Task: estimate the PBEsol ΔSCF on r²SCAN+rVV10 geometries result for a surface Ru atom (bonded to 9 Ru, and to 2 C of the adsorbate; 0.1 Å above the adsorbate-free surface's top heavy atom) beside the adsorbed product of the step Pt(MeCp)Me3 → C9H15Pt* + H* (Pt(MeCp)Me3 dissociates at a C-H bond of the ring's methyl) on pristine ruthenium (0001) substrate (at a coverage of 0.99/nm²) (remark: its lab check passed, but had no case like this; the product may have lower forms).
Answer: Ru 3d5/2 BE (vs. EF, one-point calibration to experiment) 279.69 eV and Ru 3d5/2 core-level shift with respect to the substrate line -0.30 eV